Task: estimate the HSE06 result for the Al-C pair (Al<sub>Si</sub>–C<sub>i</sub>) in 4H-carborundum (4H polytype, charge 0, spin 1/2, on the quasi-cubic site of Si, about Cs symmetry, nucleus: C with 4 Si at 1.86 to 1.90 Å, 3.02 Å from the atom with the most spin, mean of 2 alike).
Answer: A(¹³C) principal value (smallest in magnitude) 7.89 MHz, middle principal component of the carbon-13 HFC tensor (ordered by magnitude) 7.96 MHz, largest-magnitude principal component of the carbon-13 HFC tensor 13.6 MHz and core contribution to A<sub>iso</sub>(¹³C) -1.59 MHz

Q: What does HSE06 give for substitutional Mg in carbon in Fd-3m (charge +1, spin 3/2, about Td symmetry, nucleus: C with 4 C at 1.54 to 1.55 Å, 2.54 Å from the atom with the most spin, mean of 12 alike)?
A: The A(¹³C) principal value (smallest in magnitude) is 1.56 MHz, the middle principal component of the carbon-13 HFC tensor (ordered by magnitude) is 2.61 MHz, the largest-magnitude principal component of the carbon-13 HFC tensor is 2.82 MHz and the core contribution to A<sub>iso</sub>(¹³C) is -0.57 MHz.